Calculated properties

the metathesis reaction Rh(CH₂CHCH₂)(CO)₂ + GeH₄ → RhH(CO)₂ + GeH₃CH₂CHCH₂ in the gas phase was studied in CCSD(T)//ωB97X-D3(BJ) (remark: not checked against measurements; its basis overbinds saddles with such heavy atoms, so the barrier is probably too low), where its ΔH_TS (298 K, singlet, step 1 of 2, vs. separated reactants) equals 0.1 kJ mol⁻¹.
the gas-phase protolysis Pt(CH3)2CpI + HI → Pt(CH3)CpI2 + CH4 was studied in PW6B95-D3(BJ)//ωB97X-D3(BJ) (remark: the same calculation in ωB97M-V missed its lab check on activation energies), where its ΔH_TS (298 K, singlet, step 1 of 2, vs. separated reactants) equals 103.0 kJ mol⁻¹.